Simulation summary

| Crystal | Space group | System | Functional | Remark | Energy of substitution [eV] |
|---|---|---|---|---|---|
| Pd2BaSb2 | P4/nmm | point defect Pb_Sb (4-fold site), 1 in 12 | PET-OMat-S (machine-learned potential) | - | 0.55 |
| Hf3ZrSe3Te5 | P3m1 | Bi substituting for Te (site 1 of 5), 1 in 20 | PET-MAD-S 1.6 (machine-learned potential) | doubtful: it includes the strain energy of another functional's geometry | 1.79 |
| Ga2NiBa | Cmcm | point defect Cu_Ni, 1 in 8 | HSE06 | - | 0.32 |
| Sn4S3Se3Te2 | Pm | point defect As_S (site 3 of 3), 1 in 6 | TM | doubtful: it includes the strain energy of another functional's geometry | 1.03 |
| InHf2N | P63/mmc | point defect Nb_Hf, 1 in 16 | PBEsol | doubtful | 0.79 |
| 2H-NbSe2 | - | point defect Te_Se, 1 in 16 | HSE06+D3(BJ) | doubtful: the cells may differ in a second way, such as a distortion that only some of them made, so their differences needn't come from the stated change | 0.49 |
| AlIr2Ti | I4/mmm | point defect Ag_Ir, 1 in 16 | r2SCAN+SOC | - | 2.48 |
| Sc2KRbS4 | P-6m2 | point defect Ca_Sc, 1 in 8 | r2SCAN | - | 2.17 |
| A15 AuTa3 | Pm-3n | point defect In_Au, 1 in 8 | HSE06 | - | 0.27 |
| Ga2GeO5 | Pnnm | Se substituting for O (site 2 of 4), 1 in 20 | LDA | doubtful: it includes the strain energy of another functional's geometry | 4.25 |
| 6R-TaSe2 | R3m | point defect N_Se (site 3 of 4), 1 in 16 | r2SCAN | doubtful: it includes the strain energy of another functional's geometry | 0.74 |
| GeSi7 | R-3m | point defect N_Ge, under +0.8% of biaxial strain in the (0001) plane ({111} on the underlying cubic axes), 1 in 4 | PBEsol | - | 1.42 |